K6O2ClBr (Cmmm) by r2SCAN → unit cell dimension a 10.22 Å, lattice parameter b 10.24 Å, length of lattice vector c 5.242 Å
CsKAgSb (P21/m), Ge substituting for Sb, 1 in 8 by HSE06 → unit cell dimension a 6.557 Å, lattice parameter b 6.499 Å, length of lattice vector c 7.520 Å, doped-site bond distance d_avg, averaged over the 2 nearest neighbours 2.570 Å, relative variation of the volume per atom -0.712 %
titanite-type CaGe2O5 (C2/c), Cu at the Ca position (Cu(Ca)), 1-in-4 replacement by PBEsol → unit cell dimension a 6.443 Å, lattice parameter b 8.732 Å, length of lattice vector c 6.936 Å, doped-site bond distance d_avg, averaged over the 7 nearest neighbours 2.349 Å, relative variation of the volume per atom -2.366 %
ZrTiCrN3 (I4mm), O at the N position (O(N)) (next to 4 Cr, 1 Ti and 1 Zr), 1-in-15 replacement by PBEsol → unit cell dimension a 3.081 Å, length of lattice vector c 12.78 Å, doped-site bond distance d_avg, averaged over the 6 nearest neighbours 2.214 Å, relative variation of the volume per atom 0.338 %